Computed values

When As substituting for Ni in Ti2Ni in Fd-3m (1 in 8) is calculated with HSE06, the substitutional energy is -0.87 eV.